DFT results

DFT-r2SCAN gives IrRu$_{2}$Zr$_{3}$ in P4/mmm a plasma frequency of 4.57 eV, a rms Fermi velocity of 5.68 ×10⁵ m/s, a resistivity times mean free path of 14.4 ×10⁻¹⁶ Ω m², a lowest plasma frequency of 4.09 eV, a highest plasma frequency of 4.79 eV and a resistivity times mean free path along best axis of 13.0 ×10⁻¹⁶ Ω m².

DFT-r2SCAN predicts that Mg$_{3}$Ca$_{3}$Sr in Cmmm has a plasma frequency of 3.87 eV, a rms Fermi velocity of 5.21 ×10⁵ m/s, a resistivity times mean free path of 18.1 ×10⁻¹⁶ Ω m², a lowest plasma frequency of 3.75 eV, a highest plasma frequency of 3.93 eV and a resistivity times mean free path along best axis of 16.7 ×10⁻¹⁶ Ω m².

DFT-r2SCAN gives YScCo2Al in Imm2 a plasma frequency of 2.20 eV, a rms Fermi velocity of 2.03 ×10⁵ m/s, a resistivity times mean free path of 22.8 ×10⁻¹⁶ Ω m², a lowest plasma frequency of 1.73 eV, a highest plasma frequency of 2.59 eV and a resistivity times mean free path along best axis of 18.0 ×10⁻¹⁶ Ω m².

DFT-r2SCAN predicts that Zr4Rh3Cu in Pmmm has a plasma frequency of 5.19 eV, a rms Fermi velocity of 4.93 ×10⁵ m/s, a resistivity times mean free path of 9.35 ×10⁻¹⁶ Ω m², a lowest plasma frequency of 4.21 eV, a highest plasma frequency of 6.13 eV and a resistivity times mean free path along best axis of 6.62 ×10⁻¹⁶ Ω m².

r2SCAN+rVV10 predicts that Ag$_{5}$Te$_{6}$ in C2/m has a plasma frequency of 4.50 eV, a rms Fermi velocity of 5.90 ×10⁵ m/s, a resistivity times mean free path of 15.4 ×10⁻¹⁶ Ω m², a lowest plasma frequency of 4.00 eV, a highest plasma frequency of 5.10 eV and a resistivity times mean free path along best axis of 12.6 ×10⁻¹⁶ Ω m².

r2SCAN+rVV10 gives GeTeSe in Immm a plasma frequency of 2.28 eV, a rms Fermi velocity of 5.02 ×10⁵ m/s, a resistivity times mean free path of 50.5 ×10⁻¹⁶ Ω m², a lowest plasma frequency of 1.57 eV, a highest plasma frequency of 3.15 eV and a resistivity times mean free path along best axis of 26.2 ×10⁻¹⁶ Ω m².

DFT-r2SCAN predicts that PdNb$_{2}$Hf in P4mm has a plasma frequency of 4.52 eV, a rms Fermi velocity of 4.28 ×10⁵ m/s, a resistivity times mean free path of 11.0 ×10⁻¹⁶ Ω m², a lowest plasma frequency of 3.77 eV, a highest plasma frequency of 4.86 eV and a resistivity times mean free path along best axis of 9.51 ×10⁻¹⁶ Ω m².

DFT-r2SCAN gives VCrIrSi in F-43m a plasma frequency of 2.21 eV, a rms Fermi velocity of 2.93 ×10⁵ m/s and a resistivity times mean free path of 32.6 ×10⁻¹⁶ Ω m².

r2SCAN+rVV10 predicts that Ac3Bi2Te in Immm has a plasma frequency of 3.29 eV, a rms Fermi velocity of 6.99 ×10⁵ m/s, a resistivity times mean free path of 32.6 ×10⁻¹⁶ Ω m², a lowest plasma frequency of 2.98 eV, a highest plasma frequency of 3.44 eV and a resistivity times mean free path along best axis of 29.7 ×10⁻¹⁶ Ω m².

DFT-r2SCAN predicts that Al$_{2}$Pd$_{5}$Y in I4/mmm has a plasma frequency of 4.10 eV, a rms Fermi velocity of 6.62 ×10⁵ m/s, a resistivity times mean free path of 20.9 ×10⁻¹⁶ Ω m², a lowest plasma frequency of 3.20 eV, a highest plasma frequency of 4.48 eV and a resistivity times mean free path along best axis of 17.4 ×10⁻¹⁶ Ω m².

DFT-r2SCAN predicts that AuNiNb in P$\bar{6}$m2 has a plasma frequency of 5.83 eV, a rms Fermi velocity of 5.13 ×10⁵ m/s, a resistivity times mean free path of 7.94 ×10⁻¹⁶ Ω m², a lowest plasma frequency of 5.16 eV, a highest plasma frequency of 6.99 eV and a resistivity times mean free path along best axis of 5.65 ×10⁻¹⁶ Ω m².

r2SCAN+U predicts that IrNiO$_{4}$ in Cmmm has a plasma frequency of 1.11 eV, a rms Fermi velocity of 1.44 ×10⁵ m/s, a resistivity times mean free path of 65.0 ×10⁻¹⁶ Ω m², a lowest plasma frequency of 0.79 eV, a highest plasma frequency of 1.35 eV and a resistivity times mean free path along best axis of 55.0 ×10⁻¹⁶ Ω m².

DFT-r2SCAN predicts that NiAl5 in P4/mmm has a plasma frequency of 7.39 eV, a rms Fermi velocity of 9.42 ×10⁵ m/s, a resistivity times mean free path of 9.04 ×10⁻¹⁶ Ω m², a lowest plasma frequency of 5.76 eV, a highest plasma frequency of 8.08 eV and a resistivity times mean free path along best axis of 7.87 ×10⁻¹⁶ Ω m².

DFT-r2SCAN predicts that YIrGa4 in Pmma has a plasma frequency of 2.95 eV, a rms Fermi velocity of 4.49 ×10⁵ m/s, a resistivity times mean free path of 30.1 ×10⁻¹⁶ Ω m², a lowest plasma frequency of 2.83 eV, a highest plasma frequency of 3.02 eV and a resistivity times mean free path along best axis of 28.0 ×10⁻¹⁶ Ω m².

DFT-r2SCAN predicts that InNi$_{2}$Ho$_{2}$ in P4/mbm has a plasma frequency of 3.92 eV, a rms Fermi velocity of 4.49 ×10⁵ m/s, a resistivity times mean free path of 15.7 ×10⁻¹⁶ Ω m², a lowest plasma frequency of 3.58 eV, a highest plasma frequency of 4.52 eV and a resistivity times mean free path along best axis of 12.5 ×10⁻¹⁶ Ω m².

DFT-r2SCAN gives Ni$_{2}$BaSi$_{2}$ in I4/mmm a plasma frequency of 4.84 eV, a rms Fermi velocity of 6.10 ×10⁵ m/s, a resistivity times mean free path of 13.3 ×10⁻¹⁶ Ω m², a lowest plasma frequency of 3.45 eV, a highest plasma frequency of 5.40 eV and a resistivity times mean free path along best axis of 10.6 ×10⁻¹⁶ Ω m².

DFT-r2SCAN predicts that AuCa$_{3}$ in P2$_{1}$/m has a plasma frequency of 3.10 eV, a rms Fermi velocity of 3.78 ×10⁵ m/s, a resistivity times mean free path of 21.2 ×10⁻¹⁶ Ω m², a lowest plasma frequency of 2.82 eV, a highest plasma frequency of 3.33 eV and a resistivity times mean free path along best axis of 19.7 ×10⁻¹⁶ Ω m².

DFT-r2SCAN predicts that GaMnNi$_{2}$ in I4/mmm has a plasma frequency of 6.73 eV, a rms Fermi velocity of 7.69 ×10⁵ m/s, a resistivity times mean free path of 8.92 ×10⁻¹⁶ Ω m², a lowest plasma frequency of 6.07 eV, a highest plasma frequency of 7.90 eV and a resistivity times mean free path along best axis of 5.66 ×10⁻¹⁶ Ω m².

DFT-r2SCAN gives Co$_{2}$Zr$_{8}$C in C2/m a plasma frequency of 2.70 eV, a rms Fermi velocity of 2.41 ×10⁵ m/s, a resistivity times mean free path of 17.6 ×10⁻¹⁶ Ω m², a lowest plasma frequency of 1.74 eV, a highest plasma frequency of 3.72 eV and a resistivity times mean free path along best axis of 10.2 ×10⁻¹⁶ Ω m².

DFT-r2SCAN predicts that LaAl$_{3}$ (lanthanum trialuminide) in Cmcm has a plasma frequency of 2.39 eV, a rms Fermi velocity of 4.83 ×10⁵ m/s, a resistivity times mean free path of 44.2 ×10⁻¹⁶ Ω m², a lowest plasma frequency of 2.06 eV, a highest plasma frequency of 2.66 eV and a resistivity times mean free path along best axis of 36.0 ×10⁻¹⁶ Ω m².

DFT-r2SCAN predicts that Rh$_{3}$YSi$_{2}$ in P6/mmm has a plasma frequency of 4.94 eV, a rms Fermi velocity of 7.79 ×10⁵ m/s, a resistivity times mean free path of 17.0 ×10⁻¹⁶ Ω m², a lowest plasma frequency of 2.83 eV, a highest plasma frequency of 7.56 eV and a resistivity times mean free path along best axis of 8.03 ×10⁻¹⁶ Ω m².

DFT-r2SCAN predicts that YCo9Al2 in P4/mbm has a plasma frequency of 3.53 eV, a rms Fermi velocity of 2.52 ×10⁵ m/s, a resistivity times mean free path of 14.7 ×10⁻¹⁶ Ω m², a lowest plasma frequency of 2.96 eV, a highest plasma frequency of 3.78 eV and a resistivity times mean free path along best axis of 13.1 ×10⁻¹⁶ Ω m².

DFT-r2SCAN predicts that Fe4Ge in I4/m has a plasma frequency of 5.40 eV, a rms Fermi velocity of 5.03 ×10⁵ m/s, a resistivity times mean free path of 10.6 ×10⁻¹⁶ Ω m², a lowest plasma frequency of 5.34 eV, a highest plasma frequency of 5.52 eV and a resistivity times mean free path along best axis of 9.44 ×10⁻¹⁶ Ω m².

DFT-r2SCAN predicts that Chevrel phase Mo$_{6}$LuS$_{8}$ has a plasma frequency of 1.51 eV, a rms Fermi velocity of 2.12 ×10⁵ m/s, a resistivity times mean free path of 46.8 ×10⁻¹⁶ Ω m², a lowest plasma frequency of 1.03 eV, a highest plasma frequency of 2.17 eV and a resistivity times mean free path along best axis of 22.5 ×10⁻¹⁶ Ω m².

DFT-r2SCAN predicts that ZrTaOs in Imma has a plasma frequency of 4.01 eV, a rms Fermi velocity of 3.86 ×10⁵ m/s, a resistivity times mean free path of 12.9 ×10⁻¹⁶ Ω m², a lowest plasma frequency of 3.33 eV, a highest plasma frequency of 4.52 eV and a resistivity times mean free path along best axis of 10.4 ×10⁻¹⁶ Ω m².

DFT-r2SCAN gives Ga$_{5}$Mg$_{2}$ in I4/mmm a plasma frequency of 4.85 eV, a rms Fermi velocity of 8.94 ×10⁵ m/s, a resistivity times mean free path of 19.9 ×10⁻¹⁶ Ω m², a lowest plasma frequency of 3.71 eV, a highest plasma frequency of 5.34 eV and a resistivity times mean free path along best axis of 16.9 ×10⁻¹⁶ Ω m².

DFT-r2SCAN gives V$_{2}$CuTe$_{4}$ in Pm a plasma frequency of 2.18 eV, a rms Fermi velocity of 3.24 ×10⁵ m/s, a resistivity times mean free path of 38.1 ×10⁻¹⁶ Ω m², a lowest plasma frequency of 1.80 eV, a highest plasma frequency of 2.58 eV and a resistivity times mean free path along best axis of 24.5 ×10⁻¹⁶ Ω m².

DFT-r2SCAN predicts that Pd$_{5}$FeTe in P4/mmm has a plasma frequency of 2.53 eV, a rms Fermi velocity of 2.68 ×10⁵ m/s, a resistivity times mean free path of 23.3 ×10⁻¹⁶ Ω m², a lowest plasma frequency of 2.19 eV, a highest plasma frequency of 2.68 eV and a resistivity times mean free path along best axis of 19.7 ×10⁻¹⁶ Ω m².

DFT-r2SCAN gives Zn$_{2}$Hf in P$\bar{6}$2m a plasma frequency of 1.85 eV, a rms Fermi velocity of 3.61 ×10⁵ m/s, a resistivity times mean free path of 54.7 ×10⁻¹⁶ Ω m², a lowest plasma frequency of 1.41 eV, a highest plasma frequency of 2.51 eV and a resistivity times mean free path along best axis of 32.0 ×10⁻¹⁶ Ω m².

DFT-r2SCAN predicts that Au$_{2}$MgBa in Pnma has a plasma frequency of 3.29 eV, a rms Fermi velocity of 4.73 ×10⁵ m/s, a resistivity times mean free path of 24.1 ×10⁻¹⁶ Ω m², a lowest plasma frequency of 3.12 eV, a highest plasma frequency of 3.49 eV and a resistivity times mean free path along best axis of 21.6 ×10⁻¹⁶ Ω m².

DFT-r2SCAN gives Zn$_{6}$AgCu$_{5}$ in Cmmm a plasma frequency of 8.98 eV, a rms Fermi velocity of 12.9 ×10⁵ m/s, a resistivity times mean free path of 8.07 ×10⁻¹⁶ Ω m², a lowest plasma frequency of 8.78 eV, a highest plasma frequency of 9.18 eV and a resistivity times mean free path along best axis of 7.67 ×10⁻¹⁶ Ω m².

DFT-r2SCAN predicts that LaAg2F6 in C2/m has a plasma frequency of 1.05 eV, a rms Fermi velocity of 1.60 ×10⁵ m/s, a resistivity times mean free path of 75.3 ×10⁻¹⁶ Ω m², a lowest plasma frequency of 0.56 eV, a highest plasma frequency of 1.44 eV and a resistivity times mean free path along best axis of 42.5 ×10⁻¹⁶ Ω m².